First-principles data

PBEsol on HSE06 geometries predicts that As on Zr's site in monoclinic ZrO2 (P21/c) (charge -2, spin 1/2, about C1 symmetry, nucleus: O with 3 Zr at 2.05 to 2.16 Å, 2.91 Å from the atom with the most spin) (remark: this charge is never the stable one) has an isotropic ¹⁷O hyperfine constant A$_{iso}$ of -9.94 MHz, a uniaxial hyperfine constant b of the oxygen-17 nucleus (A∥ = a + 2b) of -0.94 MHz, a ¹⁷O NQCC of -0.94 MHz and a spin density integrated over the atom's Voronoi cell of 0.013 electrons.